Computed values

the gas-phase dissociative electron attachment e⁻ + TaO2(OH) → TaO2 + OH⁻ by PBE0-D3(BJ)//ωB97X-D3(BJ) (remark: not checked against measurements) -> thermochemical onset at 0 K 3.22 eV
wurtzite-structure ZnO with 2.08% cation-site occupancy by silicon and 2.08% charge-compensating metal-site vacancies, zero stress, one Zn46SiO48 special quasirandom structure (SQS), single-domain by DFT (PBEsol) (remark: not checked against measurements) -> e33 1.21 C/m², e31 -0.64 C/m², e15 -0.48 C/m², piezoelectric stress constant e31,f of a clamped thin film -1.23 C/m²